CaNH (calcium imide) (Pnma), start: HSE06
functional: GW (G0W0@HSE06)
calculated band gap: 4.60 eV

NpAs (neptunium arsenide) (Pm-3m)
functional: DFT-PBE
calculated band gap: 0.00 eV

Cl3LiV (C2/m)
functional: r²SCAN+U+rVV10
calculated band gap: 3.33 eV

KMg(CO3)(HCO3)·H2O (P2_1/c)
functional: PBE0
calculated band gap: 7.47 eV

arsenolite (As2O3) (Fd-3m)
functional: DFT-HSE06
calculated band gap: 5.40 eV
lab value: band gap = 4.0 eV (senarmontite type)

Ba2SiTe4 (P2_1/m)
functional: DFT-HSE06
calculated band gap: 1.77 eV

MgP2PbSe6 (R3)
functional: r²SCAN+rVV10
calculated band gap: 2.02 eV

Cr9K2PdS16 (P-1)
functional: DFT-r2SCAN
calculated band gap: 0.21 eV